Calculated properties

Q: What does r²SCAN give for tetragonal MgAu₆ (space group P4/mmm, no. 123)?
A: The unscreened Drude plasma energy is 6.36 eV, the smallest principal value of unscreened ħω_p is 6.17 eV, the plasmonic quality factor −ε1/ε2 at 633 nm is 1.5, the solar energy absorption of an opaque layer is 28 %, the visible light transmittance of a 10 nm film is 39 % and the hyperbolic bandwidth is 0.00 eV.